DFT results

monoclinic Ga2O3, Bi at the Ga position (Bi_Ga), charge +1, spin 1/2, on the Ga site with 6 O at a mean 2.00 Å, about Cs symmetry, nucleus: Ga with 4 O at 1.81 to 1.85 Å, 3.44 Å from the atom with the most spin, mean of 2 alike | r2SCAN on HSE06 geometries | ⁶⁹Ga quadrupole coupling constant -25.2 MHz | net unpaired spin inside the atomic Voronoi polyhedron 0.004 electrons
wurtzite GaN [P63mc], Li on Ga's site next to Mn on Ga's site, charge +1, spin 1/2, about Cs symmetry, nucleus: Ga with 4 N at 1.92 to 2.03 Å, 3.2 Å from the atom with the most spin, mean of 2 alike | r2SCAN on HSE06 geometries (remark: the ground state is unsure; may not be the lowest state of this charge; may be spin-contaminated) | ⁶⁹Ga quadrupole coupling constant 23.5 MHz | net unpaired spin inside the atomic Voronoi polyhedron 0.009 electrons